BEEF-vdW predicts that La6O2Sn3 (101) (I4/mmm) (d_slab = 14.3 Å) (remark: doubtful: it includes the strain energy of another functional's geometry) has a surface energy per unit area of 0.76 J/m2.
BEEF-vdW predicts that AgS2 (001) (Pa-3) (d_slab = 9.2 Å) (remark: doubtful: it includes the strain energy of another functional's geometry) has a surface energy per unit area of 0.28 J/m2.
DFT-PBEsol gives Ni5Sc4Zr (101) (P4/mmm) (d_slab = 9.2 Å) a surface energy per unit area of 2.01 J/m2.
HISS gives O4SnZr (110) (C2/c) (d_slab = 9.2 Å) (remark: doubtful: it includes the strain energy of another functional's geometry) a surface energy per unit area of 1.43 J/m2.
r²SCAN+rVV10 gives CoNi4Pt4 (100) (I4/mmm) (d_slab = 15.8 Å) (remark: doubtful: it includes the strain energy of another functional's geometry) a surface energy per unit area of 2.59 J/m2.
DFT-PBEsol gives delta-Al3Ni2 (11-20) (P-3m1) (d_slab = 8.0 Å) a surface energy per unit area of 1.90 J/m2.
SevenNet-0 (machine-learned potential) gives L12 GaPu3 (311) (d_slab = 6.7 Å) (remark: not the ground state) a surface energy per unit area of 0.56 J/m2.
DFT-PBEsol predicts that BaZn2 (110) (Imma) (d_slab = 10.5 Å) has a surface energy per unit area of 0.69 J/m2.
hybrid DFT (HSE06) predicts that P2Ru2Sc (100) (I4/mmm) (d_slab = 7.9 Å) (remark: doubtful: it includes the strain energy of another functional's geometry) has a surface energy per unit area of 2.15 J/m2.
WC gives AlCo3 (110) (Fm-3m) (d_slab = 7.9 Å) (remark: doubtful: it includes the strain energy of another functional's geometry) a surface energy per unit area of 2.34 J/m2.
HISS predicts that Au2CuSn3 (11-20) (P6_322) (d_slab = 3.7 Å) (remark: doubtful: it includes the strain energy of another functional's geometry) has a surface energy per unit area of 0.56 J/m2.
DFT (LDA) gives La2NiO6Zn (11-20) (R-3) (d_slab = 8.2 Å) (remark: doubtful: it includes the strain energy of another functional's geometry) a surface energy per unit area of 1.44 J/m2.
WC gives the (110) surface of Ti8Zn (I4/mmm) (12.2 Å film) (remark: doubtful: it includes the strain energy of another functional's geometry) a surface energy per unit area of 2.08 J/m2.
DFT (LDA) predicts that the (110) surface of LiTiFePt (F-43m) (4.2 Å film) (remark: doubtful: it includes the strain energy of another functional's geometry) has a surface energy per unit area of 1.95 J/m2.
PET-OMat-S (machine-learned potential) predicts that Cd2HgSe2Te (010) (Cm) (d_slab = 4.4 Å) has a surface energy per unit area of 0.14 J/m2.
DFT-PBEsol gives Pb3Se2Te (110) (P2/m) (d_slab = 11.4 Å) a surface energy per unit area of 0.43 J/m2.